Calculated properties

Bi substituting for Ge in BaZrGeO5 [C2/c] (1 in 4) was studied in DFT (PBEsol), where its substitution energy E_sub equals 3.51 eV. Within DFT (r2SCAN), Cl_O (site 1 of 2) in caesium dihydrogen arsenate [Fdd2] (site fraction 1/16) is found to have a total spin magnetic moment of the cell of 1 μ_B and a largest on-site spin moment of 0.177 μ_B.